First-principles data

the reaction CHCCHCCH* + O* → CHCCHCC* + OH* on Ru(0001) by RPBE//rev-vdW-DF2 → transition-state energy relative to the separately adsorbed reactants 1.82 eV
the gas-phase dissociative ionization e⁻ + SiH2Br2 → SiHBr2⁺ + H + 2 e⁻ by B2GP-PLYP-D3(BJ)//ωB97X-D3(BJ) (remark: not checked against measurements) → thermochemical onset at 0 K 11.29 eV
the gas-phase oxygen transfer MoO2Br2 + CO → MoOBr2 + CO2 by r²SCAN-D4//ωB97X-D3(BJ) (remark: the same calculation in ωB97M-V missed its lab check on transition metals' reaction enthalpies) → 298 K reaction enthalpy 52.0 kJ mol⁻¹
gas-phase ion-pair formation e⁻ + Cu(hfac)(vtms) → Cu(hfac)⁻ + SiMe3(vinyl)⁺ + e⁻, hfac: hexafluoroacetylacetonato, vtms: vinyltrimethylsilane by ωB97M-V//ωB97X-D3(BJ) (remark: not checked against measurements) → thermochemical onset at 0 K 9.34 eV
gas-phase ligand-exchange reaction NbF₅ + SiH₂Cl₂ → NbHF₄ + SiHCl₂F by CCSD(T)//ωB97X-D3(BJ) (remark: not checked against measurements) → 298 K reaction enthalpy 14.2 kJ mol⁻¹
gas-phase reaction CH3CH(CH3)NH2 → CH3CHCH2 + NH3 by rev-vdW-DF2//PBE0-D3(BJ) (remark: not checked against measurements) → ΔH_298K of reaction 60.8 kJ mol⁻¹
reaction BeBr₂(g) + e⁻ → BeBr⁺(g) + Br(g) + 2e⁻ by r²SCAN-D4//ωB97X-D3(BJ) (remark: not checked against measurements) → thermochemical onset at 0 K 13.36 eV
o-hafnium oxide (space group Pca2₁), hydrogen at an interstitial site, in the lowest-energy configuration along its migration path by r²SCAN (remark: a rival form or path lies close; not checked against measurements) → relaxation volume in charge state +1 with the Fermi level at the valence band maximum 1.7 Å^3, relaxation volume for q = +1, EF at the CBM 3.4 Å^3
non-crystalline InGaZnO₄ formed by cooling at 3 kelvin per picosecond, O atom (bonded to 3 In and 1 Zn; 3.29 Å from the defect) at interstitial H (charge -1; as H on metal; nearest metals In at 1.8 Å, Ga at 1.9 Å, Ga at 2.5 Å, Ga at 2.8 Å and In at 3.8 Å) by r²SCAN (remark: not checked against measurements; a learned potential made the glass; usually not the lowest form at this charge; includes a lasting rearrangement of the glass; without the cell's charged background, about 0.2 eV higher per unit of positive charge; with the core hole its sign may differ) → initial-state O 1s core-level shift (CLS) from the mean O binding energy in the defect-free film 0.46 eV, initial-state chemical shift of the O 1s XPS binding energy from the same atom's defect-free value -0.09 eV
the gas-phase dissociative ionization e⁻ + PH2(tBu) → PH(tBu) + H⁺ + 2 e⁻ by B2GP-PLYP-D3(BJ)//ωB97X-D3(BJ) (remark: not checked against measurements) → thermochemical onset at 0 K 16.94 eV
F on O's site in amorphous In-Ga-Zn oxide (In:Ga:Zn = 10:1:1), at an O site originally bonded to In at 2.09 Å, In at 2.15 Å, In at 2.26 Å, In at 2.42 Å, Fermi level at the conduction band minimum, against ½F2 and ½O2 by HISS (remark: a learned potential made the glass; not checked against measurements; one site in one model) → formation energy of the defect in the +1 charge state -1.09 eV, formation energy of the defect in the -1 charge state 1.20 eV
amorphous SiO₂ with 4.1×10¹⁴ OH/cm², reaction O-H* + Ru(dmbd)(CO)3 → O-Ru(CO)3(dmbd·H)* (Ru(dmbd)(CO)3 = tricarbonyl(2,3-dimethylbutadiene)ruthenium) at a full inhibitor layer of bis(dimethylamino)dimethylsilane (bound by SiMe2(NMe2)2 + H* → SiC4H12N* + C2H7N; 2.1 per nm²), less one molecule per cell,, 1.45 nm² supercell by optB88-vdW//r²SCAN+rVV10 (remark: not checked against measurements; one patch of a glass that a learned potential made; the reference layer relaxed to a lower form; the slab has a lower form) → apparent activation energy relative to the separated reactants 1.21 eV, ΔE‡ (from the adsorbed state) 2.12 eV, E(adsorbed products) − E(separated reactants) -0.56 eV
aqueous conversion of [Hf(NO3)(OH)(H2O)5]²⁺ (dodecahedral, singlet, ligand bound by 2 O) to [Hf(NO3)(OH)(H2O)6]²⁺ (tricapped trigonal prismatic, singlet, ligand bound by 2 O), balanced by liquid water; ligand, in any protonation state: nitrate by PBE0-D3(BJ)/SMD//B3LYP-D4 with no outer waters (remark: not checked against measurements) → ΔG⦵ at 25 °C 20.4 kJ mol⁻¹
aluminum nitride (AlN), gallium atom occupying an aluminum lattice site, net charge 0 e by r²SCAN (remark: such values missed their lab check, which had only other elements) → initial-state contribution to the Al 2p XPS binding-energy shift from the pristine crystal, averaged over 11 atoms 3.1 Å from the defect centre -0.02 eV
In-Ga-Zn oxide (amorphous, 5:1:3 metal atomic ratio), O atom (bonded to 3 In; 3.06 Å from the defect) at interstitial H (charge +1; as a hydroxyl; nearest metals In at 2.5 Å, In at 2.7 Å, Zn at 2.8 Å, In at 2.9 Å and In at 3.0 Å) by HSE06 on r²SCAN geometries (remark: such values missed their lab check; a learned potential made the glass) → NQCC C_Q for ¹⁷O 5.11 MHz
gas-phase dissociative electron attachment e⁻ + ZnMe2(NCMe) → ZnMe(NCMe) + CH3⁻, NCMe: acetonitrile by PBE0-D3(BJ)//ωB97X-D3(BJ) (remark: not checked against measurements) → thermochemical onset at 0 K 2.99 eV
conversion of the SiCl₂OC(CH₃)(CHC(CH₃)(O)) adsorbate to acetylacetonate and SiCl₂ adspecies at the Si-terminated (011) face of PtSi (Miller indices for a unit cell with b < a < c), acac: acetylacetonate by harmonic transition-state theory on RPBE//rev-vdW-DF2 (remark: the barrier may be far too high, as the path may not begin at the reactant's lowest pose) → lg(k_fwd/s⁻¹) at 200 °C -2.6, lg(k_fwd/s⁻¹) at 300 °C 0.4, lg(k_fwd/s⁻¹) at 400 °C 2.5, log10 of the backward rate constant in site⁻¹ s⁻¹ at 300 °C and unit coverages 4.3
amorphous Ga-Zn oxide (Ga:Zn = 1:1), Zn atom (neighbours O at 1.90, 1.91, 1.91 and 2.35 Å; nearest metal Ga at 2.87 Å; 2.34 Å from the defect) at interstitial H (charge +1; as a hydroxyl; nearest metals Zn at 2.3 Å, Zn at 2.4 Å, Zn at 2.5 Å, Zn at 2.8 Å and Zn at 3.2 Å) by r²SCAN (remark: not checked against measurements; a learned potential made the glass; without the cell's charged background, about 0.2 eV higher per unit of positive charge; with the core hole its sign may differ) → initial-state Zn 1s core-level shift (CLS) from the mean Zn binding energy in the defect-free film -0.20 eV, initial-state chemical shift of the Zn 1s XPS binding energy from the same atom's defect-free value 0.94 eV
interstitial O in amorphous Ga-Zn oxide (Ga:Zn = 1:5), at a site where it rests at charge 0 as a peroxide ion, with O bonded to Zn at 1.93 Å, Zn at 1.95 Å, and O bonded to Zn at 1.95 Å, Ga at 1.98 Å by DD-PBE0 (remark: a learned potential made the glass; not checked against measurements, and a related check on crystals missed; one site in one model) → transition level ε(-2/0) measured down from the CBM 1.49 eV, transition level ε(-2/0) measured from the VBM 2.09 eV
non-crystalline In-Ga oxide of metal composition In:Ga = 1:1, O atom (bonded to 2 In and 2 Ga at 1.89 to 2.15 Å), no defects, quench #2 by LAK on r²SCAN geometries (remark: such values missed their lab check; a learned potential made the glass) → NQCC C_Q for ¹⁷O 1.46 MHz
amorphous HfO2 between TaN(001) electrodes, Ta atom (bonded to 5 N at 2.16 to 2.30 Å, 1 O at 2.20 Å and 2 Ta at 2.71 to 2.80 Å; in the electrode's outer plane) in a stack by PBEsol ΔSCF on r²SCAN geometries (remark: atoms' shifts narrowly missed their lab check; one small model of the interface) → offset of the solid's Fermi-referenced Ta 4f binding energy from the vacuum-referenced Ta 4f ionization energy of gaseous TaF₅ -11.42 eV, shift in Ta 4f binding energy from its average over the electrode's interior tantalum atoms -0.09 eV, initial-state contribution to the Ta 4f core-level shift relative to the mean line inside the electrode -0.07 eV, screening part of the Ta 4f XPS chemical shift, measured from the mean peak position inside the electrode -0.02 eV
hydroxylated anatase TiO₂(001) surface (4.7 terminal OH/nm²), Ti atom (in C6H15O3Ti; bonded to 3 O, and to 2 O of the surface) of the adsorbed product of the step O-Ti(OiPr)3* + H2O → O-Ti(OH)(OiPr)2* + iPrOH (earlier: Ti(OiPr)4 binds at O-H and loses OiPr as iPrOH), 0.78 nm⁻² coverage by HSE06 ΔSCF on r²SCAN+rVV10 geometries (remark: its lab check passed, but had no case like this; the real surface's full reconstruction is left out; the product may have lower forms; less sure for a transition metal in a compound) → Ti 2p3/2 chemical shift referenced to the substrate's own Ti 2p3/2 line -0.61 eV
reaction I2* → 2 I* on Al-terminated θ-CuAl2(001) by rev-vdW-DF2 (remark: this method missed its lab check; the path may rise further; only an estimate, as no saddle converged; a reactant or product has no intact minimum) → transition-state energy relative to the gas-phase reactant -1.68 eV
neutral Ne atom interacting with a neutral Sc atom in vacuum, lowest-energy state found, with respect to the isolated atoms by scalar-relativistic r²SCAN (remark: not checked against measurements) → interaction energy at a separation of 0.4 Å 965.9 eV, interaction energy at a separation of 0.45 Å 711.1 eV, interaction energy at a separation of 0.5 Å 518.6 eV, interaction energy at a separation of 0.6 Å 284.2 eV, interaction energy at a separation of 0.7 Å 166.7 eV, interaction energy at a separation of 0.8 Å 104.9 eV
H-capped Si(110) surface, one H per top-layer Si atom, reaction Si-H* + HfCl4 → Si-HfCl3* + HCl (ligand exchange on a hydrogen-ended surface), 1.25 nm² surface cell by transition-state theory on rev-vdW-DF2//r²SCAN+rVV10 (remark: not checked against measurements) → log rate (base 10, s⁻¹ per free site) with the gas at 1 Torr as the initial state, at 100 °C -22.0, log rate (base 10, s⁻¹ per free site) with the gas at 1 Torr as the initial state, at 200 °C -17.0, log rate (base 10, s⁻¹ per free site) with the gas at 1 Torr as the initial state, at 300 °C -13.6, log rate (base 10, s⁻¹ per free site) with the gas at 1 Torr as the initial state, at 400 °C -11.3, log10 k_ads→TS (k in s⁻¹) at 100 °C -14.6, log10 k_ads→TS (k in s⁻¹) at 200 °C -8.7
sapphire (alumina), magnesium atom occupying an aluminum lattice site, charge 0, spin 1/2, about C1 symmetry, nucleus: Mg with 6 O at 1.90 to 2.34 Å, part of the defect, 2.34 Å from the atom with the most spin by r²SCAN on HSE06 geometries → CQ(²⁵Mg) 8.28 MHz, spin density integrated over the atom's Voronoi cell 0.003 electrons
non-crystalline In-Zn oxide of metal composition In:Zn = 1:2, O atom (bonded to 2 In and 2 Zn; 2.87 Å from the defect) at an O vacancy holding two H (charge 0; as two H on metals; the missing O was bonded to 4 In; nearest metals In at 2.3 Å, In at 2.6 Å, In at 2.6 Å, In at 2.8 Å and Zn at 3.0 Å) by LAK on r²SCAN geometries (remark: such values missed their lab check; a learned potential made the glass; the sign means little, as η is near 1) → NQCC C_Q for ¹⁷O -2.51 MHz
gaseous RhCl, name: rhodium monochloride by ωB97M-V//ωB97X-D3(BJ) (remark: spin-contaminated) → rhodium 5s content of the orbital containing the added electron in the relaxed negative ion 60 %, rhodium 4d content of the orbital containing the added electron in the relaxed negative ion 38 %, r.m.s. radius of the attached electron's orbital in the geometry-optimised anion 1.9 angstrom
neutral Y atom interacting with a neutral Re atom in vacuum, lowest electronic state found, head-on collision, vs. center-of-mass energy by scalar-relativistic PBE0 (remark: not checked against measurements; lacks spin-orbit coupling, which matters here) → internuclear separation at closest approach for E = 1 eV 1.822 angstrom, internuclear separation at closest approach for E = 3 eV 1.738 angstrom, internuclear separation at closest approach for E = 10 eV 1.587 angstrom, internuclear separation at closest approach for E = 30 eV 1.399 angstrom, internuclear separation at closest approach for E = 100 eV 1.163 angstrom
bcc tantalum, substitutional antimony atom by RPBE (remark: the same calculation in PBEsol missed its lab check) → relaxation volume 2.9 Å^3, dE_f/dε for biaxial strain in the (110) plane, tension positive -34 meV/%, strain coefficient of the formation energy for uniaxial stress along [100], tension positive -8 meV/%
polar orthorhombic (Pca21) Hf0.5Zr0.5O2 with Al on 3.12% of the cation sites, Y on 3.12% of the cation sites and compensating vacancies on 1.56% of the O sites, stress-free, one quasi-random Hf15Zr15AlYO63 cell, uniform polarization reversal with oxygen crossing the cation planes, through Pbcm by r²SCAN+rVV10 → transition-state volume per cation 32.86 Å^3, calculated energy band gap (at the transition state) 4.05 eV
MeCHO adsorbed on bare monoclinic WO3(001), adsorbed without dissociation, 0.92/nm² by r²SCAN+rVV10 → E_def(surface) 0.23 eV, deformation energy of the adsorbate 0.05 eV, interaction energy (E_int) of the distorted fragments, adsorbate and surface -1.59 eV, non-local van der Waals contribution to the adsorption energy -0.27 eV